Q: What does r²SCAN give for MoNb$_{17}$O$_{36}$Ti$_6$ (P1, No. 1)?
A: The shear modulus G is 80 GPa and the Young's modulus is 206 GPa.

Task: estimate the r²SCAN result for Th5Rh2 (C2/c).
Answer: shear modulus G 25 GPa and Young's modulus 68 GPa